Calculated properties

Crystal; Symmetry; System; Functional; Remark; Result
ZnMgSe2; P-4m2; Mn incorporated on the Mg sublattice (MnMg), ordered alloy, elemental reference states for all atomic chemical potentials; r²SCAN+rVV10 with HSE06 band edges; not checked against measurements; "formation energy ΔE_f with the Fermi level at the center of the bandgap 0.98 eV; thermodynamically stable charge state at E_F = E_VBM + E_g/2 0.00 e"
AlInP2; P-4m2; Te incorporated on the P sublattice (TeP), Δμ_i = 0 for all elements, relative to the elemental phases; HSE; not checked against measurements; "formation energy ΔE_f with the Fermi level at the center of the bandgap 0.47 eV; thermodynamically stable charge state at E_F = E_VBM + E_g/2 1 e; energy of formation for net charge +1 with the electron chemical potential at the VBM -0.67 eV"
rhombohedral TiBaO3; -; Br incorporated on the O sublattice (BrO), Δμ_i = 0 for all elements, relative to the elemental phases; HSE; not checked against measurements; "formation energy ΔE_f with the Fermi level at the center of the bandgap 3.78 eV; thermodynamically stable charge state at E_F = E_VBM + E_g/2 1 e; energy of formation for net charge +1 with the electron chemical potential at the VBM 1.71 eV; energy of formation for net charge 0 with the electron chemical potential at the VBM 5.67 eV"
ζ-Nb2O5; -; Ar interstitial (Ar_i), Δμ_i = 0 for all elements, relative to the elemental phases; r²SCAN with HSE06 band edges; "a lower state may be missing; not checked against measurements"; "formation energy ΔE_f with the Fermi level at the center of the bandgap 4.77 eV; thermodynamically stable charge state at E_F = E_VBM + E_g/2 0.00 e"
ZnMgO2; Pmc2_1; Ce incorporated on the Zn sublattice (CeZn), ordered alloy, elemental reference states for all atomic chemical potentials; r²SCAN with HSE06 band edges; "an unsure finite-size correction; not checked against measurements"; "formation energy ΔE_f with the Fermi level at the center of the bandgap -4.05 eV; thermodynamically stable charge state at E_F = E_VBM + E_g/2 2 e"
galena (PbS); Fm-3m; H incorporated on the S sublattice (HS), Δμ_i = 0 for all elements, relative to the elemental phases; rev-vdW-DF2 with HSE06 band edges; not checked against measurements; "formation energy ΔE_f with the Fermi level at the center of the bandgap 2.32 eV; thermodynamically stable charge state at E_F = E_VBM + E_g/2 1 e"
ZrHfO4; P-1; Si interstitial (Si_i), ordered alloy, elemental reference states for all atomic chemical potentials; HSE; "a lower state may be missing; not checked against measurements"; formation energy ΔE_f with the Fermi level at the center of the bandgap 0.24 eV
Dy2O3; Ia-3; Ni on Dy's site, on the 8a site with 6 O neighbours at a mean 2.28 Å, with the pure elements as reservoirs; rev-vdW-DF2 with HSE06 band edges; "the guest's 4f shell is frozen; not checked against measurements"; "formation energy ΔE_f with the Fermi level at the center of the bandgap 8.22 eV; thermodynamically stable charge state at E_F = E_VBM + E_g/2 -1 e"
zinc-blende CdTe; -; Er incorporated on the Cd sublattice (ErCd), Δμ_i = 0 for all elements, relative to the elemental phases; r²SCAN+rVV10 with HSE06 band edges; "the guest's 4f shell is frozen; not checked against measurements"; "formation energy ΔE_f with the Fermi level at the center of the bandgap -1.76 eV; thermodynamically stable charge state at E_F = E_VBM + E_g/2 1 e"
normal spinel Al2MgO4; -; Br incorporated on the O sublattice (BrO), Δμ_i = 0 for all elements, relative to the elemental phases; r²SCAN with HSE06 band edges; "not converged with the cell's size; not checked against measurements"; "formation energy ΔE_f with the Fermi level at the center of the bandgap 5.86 eV; thermodynamically stable charge state at E_F = E_VBM + E_g/2 1 e"
CdMg3Te4; P-43m; Li incorporated on the Cd sublattice (LiCd), ordered alloy, elemental reference states for all atomic chemical potentials; rev-vdW-DF2 with HSE06 band edges; not checked against measurements; "formation energy ΔE_f with the Fermi level at the center of the bandgap -0.58 eV; thermodynamically stable charge state at E_F = E_VBM + E_g/2 -1 e"
AlGaSb2; P-4m2; Zn incorporated on the Al sublattice (ZnAl), ordered alloy, elemental reference states for all atomic chemical potentials; rev-vdW-DF2 with HSE06 band edges; not checked against measurements; "formation energy ΔE_f with the Fermi level at the center of the bandgap 0.31 eV; thermodynamically stable charge state at E_F = E_VBM + E_g/2 -1 e"
alpha-Bi2Te3; -; W interstitial (W_i), Δμ_i = 0 for all elements, relative to the elemental phases; rev-vdW-DF2 with HSE06 band edges; "a lower state may be missing; not checked against measurements"; "formation energy ΔE_f with the Fermi level at the center of the bandgap 2.96 eV; thermodynamically stable charge state at E_F = E_VBM + E_g/2 3 e"
InAl3As4; P-43m; interstitial Ar, an ordered alloy, with the pure elements as reservoirs; rev-vdW-DF2 with HSE06 band edges; "a lower state may be missing; not checked against measurements"; "formation energy ΔE_f with the Fermi level at the center of the bandgap 3.93 eV; thermodynamically stable charge state at E_F = E_VBM + E_g/2 0.00 e"